Compound	Space group	Theory	Result
Sn3SiO8	P2/m	DFT (PBE)	directional harmonic mean hole mass ⟨1/mh*⟩⁻¹ 1.680 mₑ; G_VRH 95.16 GPa; Young's modulus (Voigt–Reuss–Hill average) 245.1 GPa; Poisson's ratio (Voigt–Reuss–Hill average) 0.288; speed of sound (longitudinal, polycrystalline) 7.161 km s⁻¹; transverse wave speed cT in a polycrystalline solid 3.909 km s⁻¹
ordered In₀.₅Al₁.₅O₃	R3	DFT (PBEsol)	directional harmonic mean hole mass ⟨1/mh*⟩⁻¹ 2.101 mₑ